Simulation summary

According to r2SCAN, LaRhP (P63/mmc) has an elastic constant C33 of 160.7 GPa, an elastic constant C44 of 35.25 GPa, a Poisson's ratio (Hill average) of 0.353, a longitudinal speed of sound in a polycrystal of 4.894 km/s, a transverse speed of sound in a polycrystal of 2.329 km/s and an elastic Debye temperature of 284.4 K.